Calculated properties

Calculations on CH₂CH₂CHC adsorbed on the Ru (0001) facet with rev-vdW-DF2 yield a shortest adsorbate-to-substrate C–Ru bond distance of 2.00 angstrom, a shortest adsorbate-to-substrate H–Ru bond distance of 1.96 angstrom, a longest C–C bond in the adsorbed species of 1.54 angstrom and a d_max(C-H) within the adsorbate of 1.16 angstrom.